Simulation summary

Task: estimate the PET-OMat-S (machine-learned potential) result for PdNi4Cu4In3 [P3m1].
Answer: V/N 14 Å³ per atom

Q: What does DFT (PBEsol) give for La2CuO4 [Cmce] (under uniaxial strain of +1.5% in the [010] direction)?
A: The near-Fermi-level density of states (DOS, window half-width ≈ 0.4 eV) is 0.146 states/eV per atom, the strain energy is 1.569 meV atom⁻¹ and the σ_uniaxial (tensile > 0) is 2.715 GPa.

Task: estimate the r2SCAN+D3(BJ) result for RuO4 [C2/c] (at 3 GPa).
Answer: lattice parameter along the a axis 8.809 angstrom, b-axis length 4.125 angstrom, c lattice constant 7.957 angstrom, ρ_calc 4.245 g cm⁻³, average nearest-neighbor distance ⟨dNN⟩ 1.686 angstrom and shortest O nearest-neighbour distance 1.686 angstrom
Experimentally, RuO4 (monoclinic, C2/c) at ambient pressure has a density of 3.29 g/cm³ (relative density).

Q: What does optB88-vdW give for As2Te5 [C2/m] (remark: doubtful: it includes the strain energy of another functional's geometry)?
A: The E_f is 0.1 eV/atom.

Q: What does optB86b-vdW give for La2FeIr4Sn3 [P-4m2]?
A: The near-Fermi-level density of states (DOS, window half-width ≈ 0.2 eV) is 0.706 states/eV per atom, the spin polarization around the Fermi energy is -27.57 % and the largest atomic spin magnetic moment is 2.686 μB.

Q: What does SCAN+rVV10 give for V2SSe3 [Pmn21] (remark: doubtful: it includes the strain energy of another functional's geometry)?
A: The E_f is -0.9 eV/atom.

Task: estimate the WC result for BeZnTe2 [I-42d].
Answer: computed VBM–CBM gap 1.9 eV

Q: What does BEEF-vdW give for CaMg5ZnCu [C2/m] (remark: doubtful: it includes the strain energy of another functional's geometry)?
A: The E_f is -0.1 eV/atom.

Task: estimate the LAK result for AgSnSb [P3m1] ((0001) in-plane biaxial strain of +1%).
Answer: near-Fermi-level density of states (DOS, window half-width ≈ 0.2 eV) 0.339 states/eV per atom, mean Fermi speed 8.006 10⁵ m/s, strain energy 0.697 meV atom⁻¹ and mean biaxial stress (tension positive) 0.482 GPa

Task: estimate the r2SCAN meta-GGA result for Fe7Co [Pmmm].
Answer: V/N 12 Å³ per atom

Task: estimate the r2SCAN meta-GGA result for Sc5Co4In [P4/mmm].
Answer: C13 60.15 GPa, C33 147.8 GPa, C44 61.27 GPa, largest atomic spin magnetic moment 1.284 μB, atomic orbital magnetic moment (most magnetic element) 0.044 μB and ν_VRH 0.233

Task: estimate the MACE-MPA-0 (machine-learned potential) result for Ti2Rh2MgZn [C2/m].
Answer: min. optical phonon freq. at Γ (imag. as negative) 66.12 cm-1

Task: estimate the HSE06 hybrid DFT result for CS2 [P-3m1].
Answer: computed VBM–CBM gap 0.0 eV

Task: estimate the r2SCAN+rVV10 result for SnGeSe4 [C2/m].
Answer: ρ_calc 5.583 g cm⁻³, b-axis length 3.714 angstrom, c lattice constant 6.451 angstrom, interaxial angle β in the conventional cell 100.1 deg and ⟨dNN⟩ (Ge site, 6-fold coordination) 2.587 angstrom

Q: What does DFT-LDA give for ScWN3 [R3c] (on the lattice of YWN3)?
A: The computed VBM–CBM gap is 1.4 eV.

Q: What does r2SCAN+rVV10 give for TiCr2S6 [C2/m] (under uniaxial strain of +0.75% in the [010] direction)?
A: The total magnetic moment per atom is 0.5 Bohr magnetons per atom.